First-principles data

formula & space group & system & experiment & method & remark & bulk modulus [GPa] \\
\hline
hexagonal-diamond Ge & P63/mmc & started as lonsdaleite & Ge (diamond, Fd-3m): bulk modulus 75 GPa (300 K) & RPBE & - & 55 \\
TaW7 & Cmmm & - & - & GFN1-xTB (tight binding) & - & 281 \\
orthorhombic InGaAsSb & Pmm2, No. 25 & - & - & DFT-PBE & - & 46 \\
WVN2 & Pmm2 & - & - & SevenNet-l3i5 (machine-learned potential) & - & 366 \\
trigonal Hg$_{2}$SeTe & P3m1, No. 156 & - & - & MACE-MPA-0 (machine-learned potential) & - & 37 \\
tetragonal Ba$_{2}$MnFeO$_{6}$ & P4/mmm, No. 123 & - & - & PET-OMat-S (machine-learned potential) & - & 112 \\
HfGeO4 & C2/m & - & HfGeO4 (I41/a): bulk modulus 242 GPa & SevenNet-0 (machine-learned potential) & - & 142 \\
tetragonal Rb$_{6}$BiAs & P4/mmm, No. 123 & - & - & DFT-PBE & - & 10 \\
tetragonal NbCuCo$_{2}$ & P4/mmm, No. 123 & - & - & SevenNet-0 (machine-learned potential) & doubtful: it relaxed to a cell whose proportions differ from the given one's by over 8% & 190 \\
YInO3 & R3c & - & - & MACE-MPA-0 (machine-learned potential) & - & 145 \\
orthorhombic GaAlAsBi & I2$_{1}$2$_{1}$2$_{1}$, No. 24 & - & - & PET-OMAD-S (machine-learned potential) & - & 51 \\
rhombohedral Mo$_{2}$Zr$_{2}$C$_{3}$N & R$\bar{3}$m, No. 166 & - & - & PET-MAD-S 1.6 (machine-learned potential) & - & 263 \\
CoAl2 & P-3m1 & - & - & SevenNet-0 (machine-learned potential) & - & 173 \\
TiN (titanium mononitride) & - & - & bulk modulus 325 GPa (cubic) & DFT-PBEsol & - & 299 \\
monoclinic Ga$_{5}$P$_{2}$As$_{2}$Sb & Cm, No. 8 & - & - & PET-OMAD-S+D3(BJ) (machine-learned potential) & - & 71 \\
NaLiAl2Se4 & C2221 & - & - & MACE-MPA-0 (machine-learned potential) & - & 28 \\
monoclinic PbSi$_{2}$N$_{4}$ & Pm, No. 6 & - & - & MACE-MPA-0 (machine-learned potential) & - & 143 \\
GdY2N3 & P-3m1 & - & - & MACE-MPA-0 (machine-learned potential) & - & 159 \\
trigonal Zn$_{2}$NI & P3m1, No. 156 & - & - & PBE+D3(BJ) & - & 47 \\
tetragonal KCuF$_{2}$ & P4/mmm, No. 123 & - & - & SevenNet-l3i5 (machine-learned potential) & - & 43 \\
cubic Pt$_{3}$Ag & Pm$\bar{3}$m, No. 221 & same cell size and shape as Pt$_{3}$Zn & - & DFT-r2SCAN & - & 298 \\
orthorhombic TaNbN$_{2}$ & Imm2, No. 44 & - & - & PET-OMAD-S (machine-learned potential) & - & 304 \\
GeTiO3 & Pm-3m & - & - & MACE-MPA-0 (machine-learned potential) & - & 157 \\
Hf4CrN5 & I4/m & - & - & SevenNet-l3i5 (machine-learned potential) & - & 248 \\
rhombohedral Fe$_{4}$GeSi$_{3}$ & R3, No. 146 & - & - & MACE-MPA-0 (machine-learned potential) & - & 172 \\
Cu (copper) & - & - & bulk modulus 137 GPa (fcc, 298 K) & PBE+D3 & - & 164 \\
hexagonal HgZn$_{2}$Te$_{3}$ & P6$_{3}$mc, No. 186 & - & - & Stillinger-Weber (force field) & - & 49 \\
orthorhombic TiMoCo$_{4}$ & Pmma, No. 51 & - & - & PET-OMat-S (machine-learned potential) & - & 189 \\
BaSeO4 & F-43m & on the lattice of BaSO4 & - & MACE-MPA-0 (machine-learned potential) & - & 76 \\
orthorhombic HfTiNb$_{2}$Si$_{8}$ & Imm2, No. 44 & - & - & MACE-MPA-0 (machine-learned potential) & - & 167 \\
monoclinic Ti$_{5}$SnN$_{6}$ & C2/m, No. 12 & - & - & PET-MAD-S 1.6 (machine-learned potential) & - & 255 \\
bct tin & I4/mmm, No. 139 & - & bulk modulus 56.65 GPa (body-centered tetragonal, high-pressure phase, extrapolated to zero pressure, diamond anvil XRD) & DFT-PBE & - & 47 \\